Calculated properties

[DFT (r2SCAN)] yttrium manganese germanide (YMnGe) (P4/nmm) (remark: doubtful): formation energy from the elements = -0.70 eV atom⁻¹
[hybrid DFT (HSE06)] MgBe2S3 (Cc): formation energy from the elements = -1.25 eV atom⁻¹
[hybrid DFT (HSE06)] AlAs2GaInSb (P1): formation energy from the elements = -0.39 eV atom⁻¹
[DFT-PBEsol] RuAl2 (I4/mmm) (remark: doubtful: it includes the strain energy of another functional's geometry): formation energy from the elements = -0.64 eV atom⁻¹
[DFT (r2SCAN)] Zn2SnSeS3 (Cm): formation energy from the elements = -0.71 eV atom⁻¹
[hybrid DFT (HSE06)] ordered Mg0.5Cd0.25Hg0.25Se (Cm): formation energy from the elements = -0.97 eV atom⁻¹
[DFT (LDA)] intermetallic Ni6AgBi (P4/mmm): formation energy from the elements = 0.17 eV atom⁻¹
[DFT (r2SCAN)] intermetallic Co3GaAlIn2 (C2/m): formation energy from the elements = -0.02 eV atom⁻¹
[r²SCAN-L] InAl4BP6 (Cm) (remark: doubtful: it includes the strain energy of another functional's geometry): formation energy from the elements = -0.46 eV atom⁻¹
[MACE-MPA-0 (machine-learned potential)] Nb3WMo2 (Cmmm): formation energy from the elements = -0.09 eV atom⁻¹
[hybrid DFT (HSE06)] Fr2MgSe2 (Ibam): formation energy from the elements = -1.33 eV atom⁻¹
[DFT-PBEsol] Pb5S4SeSnTe (Pm): formation energy from the elements = -0.47 eV atom⁻¹
[r²SCAN+SOC] intermetallic Ag3Zn3Al (P63/m) (remark: doubtful: it includes the strain energy of another functional's geometry): formation energy from the elements = -0.04 eV atom⁻¹
[DFT (LDA)] hafnium telluride (Hf3Te2) (I4/mmm), sheet, 1-layer slab (remark: doubtful: it includes the strain energy of another functional's geometry): formation energy from the elements = -0.56 eV atom⁻¹
[DFT (r2SCAN)] Zr6CuGaGe (P-6): formation energy from the elements = -0.45 eV atom⁻¹
[DFT-PBEsol] intermetallic Ir4In3Sn3 (P2/m): formation energy from the elements = -0.19 eV atom⁻¹